First-principles data

At the PET-MAD-S 1.6 (machine-learned potential) level, the (0 1 0) surface of ordered In0.75Ga0.25Sb (Cm, no. 8) (4.6-Å-thick slab) shows a surface formation energy of 0.4 J m-2.